Calculated properties

Within EAM (force field), WMoPd4 in P4/mmm is found to have a bulk elastic modulus of 144 GPa.
Ag substituting for Sn in Cu2ZnSnS4 in I-4 (1 in 4) was studied in TM (remark: doubtful: it includes the strain energy of another functional's geometry), where its energy of substitution equals 2.05 eV.